PBEsol run on RbAgH2Cl4 (I222) finished: Debye characteristic temperature from elastic data = 162.2 K